Calculated properties

| formula | space group | case | theory | remark | result |
|---|---|---|---|---|---|
| Al7GaTe2Se2S4 | - | nanosheet | PBE | - | mixing energy relative to isostructural Al4TeSeS2 and Ga4TeSeS2 sheets -9.975 meV per atom |
| Mg8ZnCdO10 | P2/m, monoclinic | - | PBE | - | density 4.388 g/cc; mean nearest-neighbour distance 2.131 angstrom; lattice constant a 5.284 angstrom; b 3.045 angstrom; unit-cell parameter c 12.65 angstrom; angle between the a and c axes of the conventional cell 98.16 ° |
| Ge5SnN8 | Pm, monoclinic | neutral N vacancy (V(N)) (site 5 of 8), 28-atom cell | r2SCAN | doubtful | total spin magnetic moment of the cell 1 μB |
| In5GaP6 | P3m1, trigonal | neutral Ga interstitial (Ga(i)), 36-atom cell | revPBE | doubtful | total spin magnetic moment of the cell 0.334 μB; max. atomic spin moment ms 0.025 μB |
| WMoCuAl5 | P4/mmm, tetragonal | - | revPBE | - | DOS within ~0.4 eV of EF 0.180 states/eV per atom |
| InAlGa2O6 | R3, rhombohedral | - | HSE06 | doubtful: it includes the strain energy of another functional's geometry | enthalpy of mixing ΔH_mix from the R3 end members InAl3O6 and InGa3O6 2.012 meV per atom |
| Ca2AsBr | P3m1, trigonal | - | PBEsol | - | lattice constant a 4.344 angstrom; unit-cell parameter c 7.537 angstrom; density 3.168 g/cc; mean nearest-neighbour distance 2.879 angstrom; mean separation ⟨d⟩ between bromine and its 4 closest neighbors 3.026 angstrom |
| ZnCd2Hg3S3Te3 | Cm | (010) surface, 19.5 Å film | r2SCAN+rVV10 | - | valence band maximum below the vacuum level 5.45 eV |
| cesium lithium chromate (CsLiCrO4) | F-43m, cubic | - | r2SCAN | - | computed Eg^dir 3.297 eV |
| Ti2Ge2SeS | P4mm, tetragonal | neutral Ge antisite on the Ti site (Ge(Ti)) (next to 4 Ge, 1 S and 4 Se), 24-atom cell, from the pure elements | LDA | - | E_f 3.67 eV |
| boron nitride (BN) | - | substitutional Si impurity at the N site (Si(N)) in a sheet, 1 in 16 | r2SCAN | doubtful | valence band maximum below the vacuum level 5.47 eV |
| ScMo2Ga4 | I4/mmm, tetragonal | (101) face, 8.2 Å film | PBEsol | - | workfunction 4.67 eV |